[PET-MAD-S 1.6+D3(BJ) (machine-learned potential)] monoclinic W₄Se₅Te₃ (Cm, monoclinic): bulk modulus = 43 GPa
[SevenNet-0+D3(BJ) (machine-learned potential)] orthorhombic Mg₅S₄Se (Imm2, orthorhombic): bulk modulus = 55 GPa
[MACE-MPA-0 (machine-learned potential)] LaBiGa2O6 (P-3m1): bulk modulus = 137 GPa
[SevenNet-0 (machine-learned potential)] In2ScAlN4 (P3m1): bulk modulus = 138 GPa
[LDA] rhombohedral BiSbSe₃ (R3m, rhombohedral): bulk modulus = 51 GPa
[PET-OMat-S (machine-learned potential)] rhombohedral HfTi₄V₂N₇ (R3m, rhombohedral): bulk modulus = 260 GPa
[MACE-MPA-0 (machine-learned potential)] tetragonal TiNb₂N₃ (I4/mmm, tetragonal): bulk modulus = 285 GPa
[MACE-MPA-0 (machine-learned potential)] trigonal AlGa₂N₃ (P3m1, trigonal): bulk modulus = 162 GPa
[PBE] CsCl-type TiZn, Pmma before structural optimization: bulk modulus = 115 GPa
[WC] gold (Au): bulk modulus = 173 GPa [experimental value: bulk modulus 173.2 GPa (298 K, isothermal)]
[PET-OMAD-S (machine-learned potential)] CuAu-ordered InGaP2 (P-4m2): bulk modulus = 71 GPa
[MACE-MPA-0 (machine-learned potential)] rhombohedral ScInC₃N₆ (R3c, rhombohedral): bulk modulus = 76 GPa
[SevenNet-0 (machine-learned potential)] rhombohedral ScInO₃ (R3̄, rhombohedral): bulk modulus = 160 GPa
[rigid-ion Morse (force field)] Ca2SnTiO6 (P4/mmm): bulk modulus = 167 GPa
[PBEsol] tetragonal SnHfO₄ (P4̄2₁m, tetragonal) (remark: doubtful: two programs disagree under PBEsol): bulk modulus = 208 GPa
[SevenNet-l3i5 (machine-learned potential)] CdZnSn2O6 (R3): bulk modulus = 130 GPa
[PET-OMat-S (machine-learned potential)] trigonal Ta₃Zr₂CrN₆ (P3m1, trigonal): bulk modulus = 256 GPa
[SevenNet-l3i5 (machine-learned potential)] Mn3Co3GaSn (P4mm): bulk modulus = 191 GPa
[PBE] rhombohedral Li₂NbBiO₆ (R3̄, rhombohedral): bulk modulus = 119 GPa
[SevenNet-0 (machine-learned potential)] monoclinic SnSi₃O₈ (C2, monoclinic): bulk modulus = 12 GPa
[PBEsol] cubic InC (Fm3̄m, cubic): bulk modulus = 142 GPa
[PET-OMat-S (machine-learned potential)] CdZnSSe (P3m1): bulk modulus = 52 GPa
[SevenNet-l3i5 (machine-learned potential)] cubic Zr₃SiC₄ (P4̄3m, cubic): bulk modulus = 139 GPa
[PET-OMat-S (machine-learned potential)] monoclinic Hf₂WMoN₄ (C2/m, monoclinic): bulk modulus = 291 GPa